Formula  Symmetry  Theory  Result
ordered Sr0.5Ca0.5Al  Amm2, no. 38  PBEsol  Poisson's ratio (Hill average) 0.222; longitudinal speed of sound in a polycrystal 4.769 km/s; transverse speed of sound in a polycrystal 2.852 km/s; elastic Debye temperature 307.2 K
TaPt2  Immm, no. 71  PBEsol  Poisson's ratio (Hill average) 0.312; longitudinal speed of sound in a polycrystal 4.686 km/s; transverse speed of sound in a polycrystal 2.448 km/s; elastic Debye temperature 326.6 K
TaCu  Cmcm, no. 63  PBEsol  Poisson's ratio (Hill average) 0.361; longitudinal speed of sound in a polycrystal 4.411 km/s; transverse speed of sound in a polycrystal 2.058 km/s; elastic Debye temperature 282.5 K
Sc6Al2CO  Fm-3m, no. 225  PBEsol  Poisson's ratio (Hill average) 0.190; longitudinal speed of sound in a polycrystal 8.008 km/s; transverse speed of sound in a polycrystal 4.953 km/s; elastic Debye temperature 632.0 K
Mo3Rh  Immm  PBEsol  Poisson's ratio (Hill average) 0.374; longitudinal speed of sound in a polycrystal 5.894 km/s; transverse speed of sound in a polycrystal 2.645 km/s; elastic Debye temperature 360.5 K
ZrAuIn  F-43m, no. 216  r2SCAN  Poisson's ratio (Hill average) 0.297; longitudinal speed of sound in a polycrystal 4.418 km/s; transverse speed of sound in a polycrystal 2.372 km/s; elastic Debye temperature 279.0 K
A15 Cr3Pt  -  PBEsol  Poisson's ratio (Hill average) 0.363; longitudinal speed of sound in a polycrystal 5.796 km/s; transverse speed of sound in a polycrystal 2.687 km/s; elastic Debye temperature 390.6 K
LaAg4In  F-43m  HSE06  Poisson's ratio (Hill average) 0.301; longitudinal speed of sound in a polycrystal 3.732 km/s; transverse speed of sound in a polycrystal 1.990 km/s; elastic Debye temperature 238.4 K
Mg3InN  Pm-3m, no. 221  PBEsol  Poisson's ratio (Hill average) 0.240; longitudinal speed of sound in a polycrystal 5.806 km/s; transverse speed of sound in a polycrystal 3.396 km/s; elastic Debye temperature 440.3 K
Ti3In  Pm-3n, no. 223  PBEsol  Poisson's ratio (Hill average) 0.294; longitudinal speed of sound in a polycrystal 5.591 km/s; transverse speed of sound in a polycrystal 3.021 km/s; elastic Debye temperature 387.6 K
B2 PdCu  Pm-3m, no. 221  PBEsol  Poisson's ratio (Hill average) 0.369
KNa2Bi  Fm-3m  PBEsol+D3(BJ)  Poisson's ratio (Hill average) 0.190; longitudinal speed of sound in a polycrystal 3.129 km/s; transverse speed of sound in a polycrystal 1.937 km/s; elastic Debye temperature 210.1 K
CdHf3N4  Pm-3m, no. 221  PBEsol  Poisson's ratio (Hill average) 0.254; longitudinal speed of sound in a polycrystal 6.085 km/s; transverse speed of sound in a polycrystal 3.493 km/s; elastic Debye temperature 508.6 K
HfZr3N  Pm-3m, no. 221  PBEsol  Poisson's ratio (Hill average) 0.270; longitudinal speed of sound in a polycrystal 5.473 km/s; transverse speed of sound in a polycrystal 3.073 km/s; elastic Debye temperature 386.8 K
filled β-cristobalite-type CsTaN2  -  PBEsol  Poisson's ratio (Hill average) 0.364; longitudinal speed of sound in a polycrystal 4.828 km/s; transverse speed of sound in a polycrystal 2.235 km/s; elastic Debye temperature 268.4 K
NiAg7  Fm-3m, no. 225  PBEsol  Poisson's ratio (Hill average) 0.352; longitudinal speed of sound in a polycrystal 4.177 km/s; transverse speed of sound in a polycrystal 1.994 km/s; elastic Debye temperature 265.7 K